Computed values

According to PBE, orthorhombic ordered Mg0.2Cd0.8Te in Imm2 (under biaxial strain of +3.6% in the (010) plane) has a distance from Cd to its farthest first-shell neighbor of 2.929 Å and an ε_⊥ (normal to the (010) plane) of -2.794 %.